gaseous Fe(mmp)3, mmp: 1-methoxy-2-methyl-2-propoxo; PBE0-D3(BJ); energy of the quartet relative to the sextet 56.4 kJ/mol
gaseous Fe(dmae)3, dmae: 2-dimethylaminoethoxo; ωB97M(2)//PBE0-D3(BJ); energy of the quartet relative to the sextet 16.8 kJ/mol
gaseous Mn(hfac)2, hfac: hexafluoroacetylacetonato; r²SCAN-D4//PBE0-D3(BJ); energy of the quartet relative to the sextet 18.2 kJ/mol
gaseous ReF2; ωB97M(2)//PBE0-D3(BJ); energy of the quartet relative to the sextet 35.8 kJ/mol; energy of the broken-symmetry doublet relative to the sextet 56.2 kJ/mol